Computed values

Within PET-OMAD-S (machine-learned potential), Na2BaSrBi2 (space group P-4m2) is found to have a volume per atom of 40 Å^3/atom.
Within HSE06, trigonal RhPt2 (space group P-3m1) (remark: doubtful: it includes the strain energy of another functional's geometry) is found to have a formation enthalpy of 0.0 eV atom⁻¹.
Within r²SCAN, tetragonal LaCuGa2Al (space group I-4m2) is found to have a volume per atom of 19 Å^3/atom.
Y2CoGa3 (space group Cm) was studied in PBEsol, where its mean density of states in a window of roughly ±0.2 eV centred on EF equals 0.726 states/eV per atom, its VRH shear modulus G equals 45.37 GPa, its modulus of elasticity (Hill average) equals 116.9 GPa, its free-carrier plasma energy averaged over all directions equals 3.438 eV, its bulk resistivity × MFP, directional mean equals 14.78 10⁻¹⁶ Ω m² and its Poisson's ratio from the Hill-averaged bulk and shear moduli equals 0.288.
Within r²SCAN, orthorhombic TiTaMoAl (space group Pmmm) is found to have a mass per unit volume of 8.992 g/cm3, an average nearest-neighbor distance of 2.731 Å, a lattice parameter a of 3.514 Å, a unit-cell edge length b of 4.181 Å, a cell parameter along the c axis of 4.421 Å and an average distance from the Mo site to its 14 nearest neighbors of 2.958 Å.
Within r²SCAN, Au2ZnSnSeTe3 (space group Cm) (remark: without LO-TO splitting) is found to have an ω_max(Γ) of 191 cm⁻¹.
rhombohedral In3Ga2AsBi4 (space group R3m) was studied in r2SCAN+rVV10, where its volume per atom equals 33 Å^3/atom.
rhombohedral CaCd2Zn2Te5 (space group R3m) was studied in PET-OMat-S (machine-learned potential), where its elastic tensor component C11 equals 48.13 GPa, its elastic tensor component C12 equals 26.07 GPa, its elastic tensor component C13 equals 21.99 GPa, its elastic tensor component C33 equals 66.54 GPa and its elastic tensor component C44 equals -6.37 GPa.
Within PBEsol, rhombohedral Ge4SSeTe2 (space group R3m) (at 6 GPa) is found to have a lowest zone-center optical phonon frequency (negative if imaginary) of -39.31 cm⁻¹.
Within r²SCAN, cubic Mg3GeN (space group Pm-3m) (remark: without LO-TO splitting) is found to have an ω_max(Γ) of 529 cm⁻¹.
tetragonal Rb3TlCl4 (space group I4/mmm) was studied in mTASK, where its electron band mass equals 0.73 m₀.
Within PBEsol, hexagonal ZrAuIn (space group P63mc) (remark: without LO-TO splitting) is found to have an ω_max(Γ) of 189 cm⁻¹.
Within DSH, rhombohedral GaAlB2N4 (space group R3m) (+1% (0001) biaxial strain, out-of-plane dimension fixed) is found to have a calculated E_gap of 4.9 eV.
rhombohedral CoIr3Sb4Se4 (space group R3) (using the CoIr3Sb4Te4 cell parameters) was studied in HSE06, where its calculated E_gap equals 1.4 eV.
tetragonal Pb2TaO4 (space group I4/mmm) (at 2 GPa) was studied in optB88-vdW, where its lowest zone-center optical phonon frequency (negative if imaginary) equals 53.81 cm⁻¹.
Ta3NbRh4In2 (space group Amm2) was studied in PBEsol, where its mean density of states in a window of roughly ±0.4 eV centred on EF equals 0.736 states/eV per atom, its maximum zone-centre vibrational frequency of the computational cell equals 241.0 cm⁻¹ and its mixing energy relative to Ta2Rh2In and Nb2Rh2In in the I4/mmm structure equals 1.453 meV atom⁻¹.
Within r2SCAN+D3(BJ), InAlSe2Te (space group Cm) (+0.8% biaxial strain in the (001) plane) is found to have a mean density of states in a window of roughly ±0.2 eV centred on EF of 0.035 states/eV per atom, a strain energy per atom of 1.256 meV atom⁻¹ and an average in-plane normal stress (+ tensile, − compressive) of 0.961 GPa.
hexagonal CsAgSe (space group P63/mmc) was studied in N12-SX, where its calculated smallest valence-to-conduction band gap at the same k-point equals 1.131 eV.
La3CSb (space group Pm-3m) was studied in MS1, where its mean density of states in a window of roughly ±0.2 eV centred on EF equals 0.697 states/eV per atom.
orthorhombic LaYPd2 (space group Amm2) was studied in PBEsol, where its mean density of states in a window of roughly ±0.2 eV centred on EF equals 0.657 states/eV per atom, its mean Fermi velocity ⟨vF⟩ equals 4.426 10⁵ m/s, its VRH shear modulus G equals 25.76 GPa, its modulus of elasticity (Hill average) equals 70.04 GPa, its free-carrier plasma energy averaged over all directions equals 4.227 eV and its bulk resistivity × MFP, directional mean equals 14.08 10⁻¹⁶ Ω m².
cubic CaIn2O4 (space group Fd-3m) was studied in HSE06 (remark: doubtful), where its hole effective mass (harmonic mean over directions) equals 1.722 m₀.
trigonal SrMgCu2Si2 (space group P-3m1) was studied in HSE06, where its volume per atom equals 18 Å^3/atom.
orthorhombic Rb3AuI2 (space group Immm) was studied in HSE06, where its lattice parameter a equals 5.198 Å, its unit-cell edge length b equals 7.375 Å, its cell parameter along the c axis equals 15.61 Å, its mass per unit volume equals 3.924 g/cm3 and its average nearest-neighbor distance equals 3.653 Å.
orthorhombic Pd4Au (space group Immm) was studied in EAM (force field), where its volume per atom equals 15 Å^3/atom.
Sc2AuZn (space group P4/mmm) was studied in r2SCAN+SOC (remark: doubtful: it includes the strain energy of another functional's geometry), where its formation enthalpy equals -0.7 eV atom⁻¹.
rhombohedral NaZnCl3 (space group R-3) was studied in r²SCAN, where its electron band mass equals 0.42 m₀.
Within r²SCAN, rhombohedral ScBiSbInO6 (space group R3) is found to have a low-frequency dielectric constant of 13.
Within SevenNet-l3i5 (machine-learned potential), anti-ThCr2Si2-type La2BiO2 ((001)-plane biaxial strain: +0.8%) is found to have a strain energy per atom of 0.959 meV atom⁻¹ and an average in-plane normal stress (+ tensile, − compressive) of 0.811 GPa.
CsCl-type RhIn (space group Pm-3m) (-3% biaxial strain in the (001) plane) was studied in HSE03, where its calculated E_gap equals 0.0 eV.
Within PBEsol, cubic ScTiCo4 (space group F-43m) is found to have a volume per atom of 12 Å^3/atom.
monoclinic CdPb5Se6 (space group C2/m) was studied in PBEsol, where its VRH shear modulus G equals 25.67 GPa, its modulus of elasticity (Hill average) equals 66.57 GPa, its maximum zone-centre vibrational frequency of the computational cell equals 148.6 cm⁻¹, its mixing energy relative to PbSe and CdSe in the Fm-3m structure equals 9.21 meV atom⁻¹, its Poisson's ratio from the Hill-averaged bulk and shear moduli equals 0.296 and its polycrystalline longitudinal elastic wave velocity vl equals 3.292 km s⁻¹.
Within r²SCAN, tetragonal IrPtSn4 (space group P4/mmm) ((001)-plane biaxial strain: +0.8%) is found to have a lowest zone-center optical phonon frequency (negative if imaginary) of 84.43 cm⁻¹.